Si₂GeO₆ (C2), -2% biaxial strain in the (001) plane
functional: GGA-PBEsol
remark: doubtful
hole conductivity effective mass (directional harmonic mean): 3.844 m₀

Co₄Hf₄Si₇ (I4/mmm), -1% biaxial strain in the (001) plane
functional: PET-MAD-S 1.6 (machine-learned potential)
total energy per atom referenced to zero strain: 3.461 meV atom⁻¹
average of the two in-plane principal stresses (tension taken as positive): -4.140 GPa

Ga₃NPAs (Cm), +1% biaxial strain in the (001) plane
functional: GGA-PBEsol
unit cell dimension a: 12.34 Å
lattice parameter b: 3.711 Å
c-axis length: 5.112 Å
D_calc: 5.149 g/cm^3
mean nearest-neighbor separation: 2.121 Å
shortest Ga–neighbor distance in the first coordination shell: 1.960 Å

LiI (Fm-3m), at 3 GPa
functional: HSE
calculated E_g^dir: 5.715 eV
experiment: LiI (Fm-3m) at ambient pressure: band gap = 5.9 eV

ordered AlP₀.₅As₀.₅ (Cm), +1% uniaxial strain along [100], other dimensions held
functional: LAK
remark: doubtful: it includes the strain energy of another functional's geometry
total energy per atom referenced to zero strain: -1.366 meV atom⁻¹

ordered Si₀.₅Ge₀.₅ (R-3m), -2% uniaxial strain along [11-20]
functional: Tersoff (force field)
minimum optical phonon frequency ω_min at the Γ point (imaginary modes negative): 125.9 cm^-1

Al₄Te₂SeS (P3m1)
functional: PBE+D3(BJ)
unit cell dimension a: 3.860 Å
c-axis length: 16.46 Å
D_calc: 3.707 g/cm^3
mean nearest-neighbor separation: 2.517 Å
shortest Te–neighbor distance in the first coordination shell: 2.624 Å
maximum first-shell Te–neighbour separation r_max: 2.624 Å

Ti₂CuAl (Pmmm)
functional: revTPSS
calculated bandgap energy: 0.00 eV

Ir₂RhAl₃ (P4/mmm)
functional: PET-OMat-S (machine-learned potential)
formation energy: -1.00 eV atom⁻¹

VSnS₂Se₂ (P3m1), +2% biaxial strain in the (0001) plane
functional: GGA-PBEsol
DOS near E_F (about ±0.2 eV): 0.483 states/eV per atom
spin polarization around the Fermi energy: 79.30 %
largest on-site spin moment: 1.201 Bohr magnetons

Co₂Ni₂GeSi₃ (Pm)
functional: GGA-PBE
DOS near E_F (about ±0.2 eV): 0.379 states/eV per atom

SrPb₃S₂Se₂ (R-3m)
functional: GGA-PBE
CBM effective mass: 0.18 m₀

Ba₂TiRuO₆ (Amm2)
functional: GGA-PBE
remark: doubtful
largest on-site spin moment: 0.384 Bohr magnetons

MgCd₂O₃ (P-3m1), -2% biaxial strain in the (0001) plane
functional: GGA-PBEsol
cell volume per atom: 11.5 Å3/atom

NbZrO₄ (P-4m2)
functional: GGA-PBEsol
formation energy: -2.97 eV atom⁻¹

PbSnCl₄, sheet
functional: HSE06@PBE
calculated E_g^dir: 3.809 eV